Within DFT-PBE, NbHfSiO6 in Imm2 (constrained to the HfNbTiO6 lattice) is found to have a density of states within about 0.2 eV of the Fermi level of 0.113 states/eV per atom.
Within LAK, FeB-type TiSi (uniaxially strained by -0.8% along [010]) is found to have a density of states within about 0.2 eV of the Fermi level of 0.264 states/eV per atom.